{"formula": "CdInSrSb2", "sg": "P3m1, #156", "xc": "DFT (PBEsol)", "a-axis lattice constant [Å]": 4.951, "cell parameter along the c axis [Å]": 7.246, "D_calc [g cm⁻³]": 6.027, "average nearest-neighbor distance ⟨d_NN⟩ [Å]": 3.005, "average distance between Sr and its 12 nearest neighbours [Å]": 3.597}
{"formula": "21R-silicon carbide", "case": "Ga atom occupying a Si lattice site (Ga_{Si}) (site 1 of 7), 14.3% Ga doping", "xc": "DFT (PBEsol)", "a-axis lattice constant [Å]": 3.089, "cell parameter along the c axis [Å]": 53.95, "average nearest-neighbor distance at the 4-coordinate dopant site [Å]": 2.001, "ΔV_atom/V_atom [%]": 2.519}
{"formula": "Ti3SeS2", "sg": "Cm, #8", "case": "Zr atom occupying a Ti lattice site (Zr_{Ti}) (next to 3 S and 3 Se), on 1 of 18 sublattice sites", "xc": "DFT (PBEsol)", "a-axis lattice constant [Å]": 8.668, "cell length b [Å]": 3.284, "cell parameter along the c axis [Å]": 6.550, "average nearest-neighbor distance at the 6-coordinate dopant site [Å]": 2.558, "ΔV_atom/V_atom [%]": 1.308}
{"formula": "TeSe", "sg": "C2", "case": "Br substituting for Te (site 2 of 2), 5.56% Br", "xc": "DFT (PBEsol)", "a-axis lattice constant [Å]": 13.23, "cell length b [Å]": 4.136, "cell parameter along the c axis [Å]": 7.271, "average nearest-neighbor distance at the 2-coordinate dopant site [Å]": 3.106, "ΔV_atom/V_atom [%]": 0.115}
{"formula": "InAlN2", "sg": "R-3m, #166", "xc": "DFT (PBEsol)", "a-axis lattice constant [Å]": 3.076, "cell parameter along the c axis [Å]": 15.26}
{"formula": "Mg2AsBr", "sg": "R-3m, #166", "xc": "DFT (PBE)", "a-axis lattice constant [Å]": 4.048, "cell parameter along the c axis [Å]": 19.73, "D_calc [g cm⁻³]": 3.619, "average nearest-neighbor distance ⟨d_NN⟩ [Å]": 2.762, "average distance between Br and its 6 nearest neighbours [Å]": 3.106}
{"formula": "Co6MoW", "sg": "P-6m2, #187", "case": "Ni atom occupying a Co lattice site (Ni_{Co}) (site 1 of 2), 8.33% Ni doping", "xc": "DFT (PBE)", "a-axis lattice constant [Å]": 5.109, "cell parameter along the c axis [Å]": 4.090, "average nearest-neighbor distance at the 12-coordinate dopant site [Å]": 2.538, "ΔV_atom/V_atom [%]": 0.183}
{"formula": "GaAl4Sb5", "sg": "R3m", "case": "Se substituting for Sb (site 3 of 5), 1 in 20", "xc": "DFT (PBEsol)", "a-axis lattice constant [Å]": 4.359, "cell parameter along the c axis [Å]": 52.94, "average nearest-neighbor distance at the 4-coordinate dopant site [Å]": 2.611, "ΔV_atom/V_atom [%]": -0.551}
{"formula": "C11b Al2Fe", "case": "Ga atom occupying an Al lattice site (Ga_{Al}), on 1 of 18 sublattice sites", "xc": "DFT (PBEsol)", "a-axis lattice constant [Å]": 2.975, "cell parameter along the c axis [Å]": 8.454, "average nearest-neighbor distance at the 14-coordinate dopant site [Å]": 2.713, "ΔV_atom/V_atom [%]": 0.039}
{"formula": "InAgAu", "sg": "F-43m, #216", "xc": "DFT (PBEsol)", "a-axis lattice constant [Å]": 6.369}
{"formula": "ZnMgO2", "sg": "Pm, #6", "case": "Cu atom occupying a Mg lattice site (Cu_{Mg}) (site 3 of 3), on 1 of 6 sublattice sites", "xc": "r2SCAN meta-GGA", "a-axis lattice constant [Å]": 4.437, "cell length b [Å]": 3.270, "cell parameter along the c axis [Å]": 9.756, "average nearest-neighbor distance at the 4-coordinate dopant site [Å]": 1.985, "ΔV_atom/V_atom [%]": -0.250}
{"formula": "Sr3CrN3", "sg": "P63/m", "case": "Ni substituting for Cr, 1 in 4", "xc": "DFT (PBE)", "a-axis lattice constant [Å]": 7.758, "cell parameter along the c axis [Å]": 5.276, "average nearest-neighbor distance at the 3-coordinate dopant site [Å]": 1.885, "ΔV_atom/V_atom [%]": -1.305}
{"formula": "TiHfSi2", "case": "(010)-oriented slab, with a thickness of about 10 Å, orientation given in the ordered crystal's own axes", "xc": "DFT (PBE)", "a-axis lattice constant [Å]": 3.719, "cell length b [Å]": 6.748, "average nearest-neighbor distance ⟨d_NN⟩ [Å]": 2.516, "thickness between the outermost atoms [Å]": 9.333}
{"formula": "ZnCd3S2Se2", "sg": "Cm, #8", "xc": "DFT (PBEsol)", "a-axis lattice constant [Å]": 15.24, "cell length b [Å]": 4.120, "cell parameter along the c axis [Å]": 7.140, "D_calc [g cm⁻³]": 5.223, "average nearest-neighbor distance ⟨d_NN⟩ [Å]": 2.452, "β (conventional cell) [°]": 117.6}
{"formula": "IrPd3La2Ge4", "sg": "P4mm, #99", "case": "Zn atom occupying a Ge lattice site (Zn_{Ge}) (next to 2 Ir and 2 Pd), 12.5% Zn doping", "xc": "DFT (PBE)", "a-axis lattice constant [Å]": 4.384, "cell parameter along the c axis [Å]": 10.22, "average nearest-neighbor distance at the 4-coordinate dopant site [Å]": 2.580, "ΔV_atom/V_atom [%]": -0.102}
{"formula": "B1 lead selenide", "case": "Sn atom occupying a Pb lattice site (Sn_{Pb}), on 1 of 16 sublattice sites", "xc": "DFT (PBEsol)", "a-axis lattice constant [Å]": 6.095, "average nearest-neighbor distance at the 6-coordinate dopant site [Å]": 3.001, "ΔV_atom/V_atom [%]": -0.667}
{"formula": "SnGe3Si12", "sg": "P1, #1", "xc": "DFT (PBEsol)", "a-axis lattice constant [Å]": 3.921, "cell length b [Å]": 8.755, "cell parameter along the c axis [Å]": 10.37}
{"formula": "WV2NbSi8", "sg": "Pmmm, #47", "case": "Mn atom occupying a vanadium lattice site (Mn_{V}), on 1 of 4 sublattice sites", "xc": "DFT (PBE)", "a-axis lattice constant [Å]": 3.186, "cell length b [Å]": 6.403, "cell parameter along the c axis [Å]": 7.868, "average nearest-neighbor distance at the 10-coordinate dopant site [Å]": 2.565, "ΔV_atom/V_atom [%]": -1.231}
{"formula": "Al2Ga3N5", "sg": "Cm, #8", "xc": "DFT (PBEsol)", "a-axis lattice constant [Å]": 10.44, "cell length b [Å]": 3.149, "cell parameter along the c axis [Å]": 7.710}
{"formula": "ZnTaB4", "sg": "Pmmm, #47", "case": "Cd atom occupying a Zn lattice site (Cd_{Zn}), on 1 of 4 sublattice sites", "xc": "DFT (PBE)", "a-axis lattice constant [Å]": 3.080, "cell length b [Å]": 3.408, "cell parameter along the c axis [Å]": 5.359, "average nearest-neighbor distance at the 12-coordinate dopant site [Å]": 2.513, "ΔV_atom/V_atom [%]": 2.495}
{"formula": "NiCoAs2", "sg": "P-3m1, #164", "xc": "DFT (PBE)", "a-axis lattice constant [Å]": 3.616, "cell parameter along the c axis [Å]": 5.021, "D_calc [g cm⁻³]": 7.812, "average nearest-neighbor distance ⟨d_NN⟩ [Å]": 2.424, "shortest nearest-neighbor distance [Å]": 2.411}
{"formula": "PtSn2S4Se2", "sg": "P-3m1, #164", "xc": "rev-vdW-DF2", "a-axis lattice constant [Å]": 3.705, "cell parameter along the c axis [Å]": 16.89}
{"formula": "fcc cobalt", "xc": "DFT (PBE)", "a-axis lattice constant [Å]": 3.517, "D_calc [g cm⁻³]": 8.999, "average nearest-neighbor distance ⟨d_NN⟩ [Å]": 2.487, "average distance between Co and its 12 nearest neighbours [Å]": 2.487, "expt.": "a = 3.552 Å (α, fcc, phase stable above 400 C), density 8.7 g/cm³ (α, fcc, high-temperature phase)"}
{"formula": "Si2GeSn", "sg": "Pmm2", "case": "under -2.4% of biaxial strain in the (001) plane ({001} on the underlying tetragonal axes)", "xc": "DFT (PBE)", "a-axis lattice constant [Å]": 3.997, "cell length b [Å]": 4.023, "cell parameter along the c axis [Å]": 5.962}